Simulation summary

PBEsol gives NbTaLi2O6(11-20) [R-3, rhombohedral] (t_film = 10.3 Å) a calculated smallest direct gap of 3.144 eV. PBE gives Cd2PI(11-20) [P3m1, trigonal] (t_film = 6.5 Å) (remark: doubtful: it includes the strain energy of another functional's geometry) a γ_surf of 0.28 J m⁻². PBE predicts that fcc LaH3(110) (t_film = 7.9 Å) has a distance between the top and bottom atomic planes of the slab of 6.372 Å and a smallest interatomic separation of 2.278 Å. SevenNet-l3i5 (machine-learned potential) predicts that Zn3Cd4MgO8 [Pm, monoclinic] has a Hill-averaged shear modulus GH of 27.93 GPa, an isotropic Young's modulus in the Voigt–Reuss–Hill (VRH) scheme of 77.21 GPa and a Poisson's ratio from the Hill-averaged bulk and shear moduli of 0.382. r²SCAN gives ε-Ti2N(001) [P42/mnm, tetragonal] (t_film = 4.5 Å) a density of states within about 0.2 eV of the Fermi energy of 1.018 states/eV per atom. PBE gives neutral S on the Pt site in a sheet of PtS2 (biaxially strained in plane by +2%, supercell of 36 atoms, sulfur-rich) (remark: doubtful: it includes the strain energy of another functional's geometry) a ΔEf of 1.61 eV. PBEsol gives a slab cut parallel to the (0001) plane of VSi2 (≈8-Å-thick layer) a density of states within about 0.2 eV of the Fermi energy of 0.671 states/eV per atom, a spin polarisation of the electronic states near the Fermi level of -4.84 % and a largest local magnetic moment (spin contribution) of 0.927 Bohr magnetons. r²SCAN gives a Ga dopant on a Ge site in NiCaGeH [P4/nmm, tetragonal] (25% Ga doping) a density of states within about 0.4 eV of the Fermi energy of 0.354 states/eV per atom.